DFT results

r2SCAN predicts that BaPd2Si2 (barium palladium silicide) (Cmcm) has a plasma frequency along the a axis of 3.0 eV, a b-axis plasma energy of 3.8 eV and a plasma frequency ωp along c of 3.4 eV.

r2SCAN gives Mo2Ga2C (molybdenum gallium carbide) (P63/mmc) a free-carrier plasma frequency of 3.6 eV, an RMS Fermi speed of 0.45 ×10⁶ m/s, a logarithmic average phonon frequency ω_log of 23 meV, an Allen–Dynes root-mean-square phonon frequency ω2 of 37 meV, a λ⟨ω²⟩ of 400 meV² and a phonon energy ħω where cumulative λ(ω) reaches λ/2 of 23 meV.

r2SCAN gives Sr2N (R-3m) a plasma frequency along the a axis of 3.1 eV and a plasma frequency ωp along c of 0.96 eV.

r2SCAN predicts that ZrNbC2 (zirconium niobium carbide) (R-3m) has a free-carrier plasma frequency of 5.7 eV, an RMS Fermi speed of 0.70 ×10⁶ m/s, a spin-summed density of states at the Fermi energy of 0.30 per eV per atom, an electron-phonon coupling strength of 0.64, a λtr of 0.78 and an energy below which phonons contribute 50% of the transport coupling constant λtr of 26 meV.

r2SCAN gives Ni3PdSi4 (nickel palladium silicide) (P21/m) a free-carrier plasma frequency of 5.0 eV, an RMS Fermi speed of 0.68 ×10⁶ m/s, a logarithmic average phonon frequency ω_log of 21 meV, an Allen–Dynes root-mean-square phonon frequency ω2 of 26 meV, a λ⟨ω²⟩ of 200 meV² and a phonon energy ħω where cumulative λ(ω) reaches λ/2 of 20 meV.

r2SCAN gives intermetallic LaNi2Al3 (Cmcm) a free-carrier plasma frequency of 3.3 eV, an RMS Fermi speed of 0.41 ×10⁶ m/s, a spin-summed density of states at the Fermi energy of 0.43 per eV per atom, an electron-phonon coupling strength of 0.22, a λtr of 0.24 and an energy below which phonons contribute 50% of the transport coupling constant λtr of 16 meV.

r2SCAN predicts that intermetallic NiCuZn2 (P4/mmm) has a free-carrier plasma frequency of 7.4 eV, an RMS Fermi speed of 0.79 ×10⁶ m/s, a spin-summed density of states at the Fermi energy of 0.40 per eV per atom, an electron-phonon coupling strength of 0.21, a λtr of 0.26 and an energy below which phonons contribute 50% of the transport coupling constant λtr of 16 meV.

PBEsol+SOC predicts that Hf2PdSb3 (hafnium palladium antimonide) (P-4m2) has a free-carrier plasma frequency of 3.7 eV, an RMS Fermi speed of 0.49 ×10⁶ m/s, a spin-summed density of states at the Fermi energy of 0.47 per eV per atom, an electron-phonon coupling strength of 0.53, a λtr of 0.52 and an energy below which phonons contribute 50% of the transport coupling constant λtr of 11 meV.

PBEsol+SOC predicts that TiAl3-type TaNi3 has a plasma frequency along the a axis of 4.5 eV and a plasma frequency ωp along c of 3.8 eV.

r2SCAN predicts that Nb3SiC (Cmcm) has a plasma frequency along the a axis of 2.9 eV, a b-axis plasma energy of 3.2 eV and a plasma frequency ωp along c of 4.7 eV.

r2SCAN predicts that ZrIn2 (I41/amd) has a free-carrier plasma frequency of 3.5 eV, an RMS Fermi speed of 0.59 ×10⁶ m/s, a spin-summed density of states at the Fermi energy of 0.30 per eV per atom, an electron-phonon coupling strength of 0.23, a λtr of 0.25 and an energy below which phonons contribute 50% of the transport coupling constant λtr of 14 meV.

PBEsol+SOC predicts that TaMoN (tantalum molybdenum nitride) (P4/nmm) has a free-carrier plasma frequency of 5.5 eV, an RMS Fermi speed of 0.80 ×10⁶ m/s, a spin-summed density of states at the Fermi energy of 0.22 per eV per atom, an electron-phonon coupling strength of 0.38, a λtr of 0.54 and an energy below which phonons contribute 50% of the transport coupling constant λtr of 18 meV.

r2SCAN predicts that intermetallic Y3Rh2PdSn3 (P-62m) has a plasma frequency along the a axis of 2.6 eV and a plasma frequency ωp along c of 4.9 eV.

r2SCAN predicts that intermetallic SmCuSn (P63mc) has a free-carrier plasma frequency of 1.8 eV, an RMS Fermi speed of 0.47 ×10⁶ m/s, a spin-summed density of states at the Fermi energy of 0.13 per eV per atom, an electron-phonon coupling strength of 0.09, a λtr of 0.10 and an energy below which phonons contribute 50% of the transport coupling constant λtr of 14 meV.

PBEsol gives Ti3P-type Ta3Si a plasma frequency along the a axis of 1.7 eV and a plasma frequency ωp along c of 1.8 eV.

PBEsol gives Mn3FeB4 (manganese iron boride) (Pm) a ħω_p (majority spin) of 1.2 eV, a majority-spin electronic density of states N_↑(EF) of 0.14 per eV per atom, an electron-phonon coupling strength in the majority-spin channel of 0.19, a transport e-ph coupling strength of majority-spin electrons of 0.20, a minority-spin plasma energy of 2.8 eV and a N(EF) for minority spin of 0.28 per eV per atom.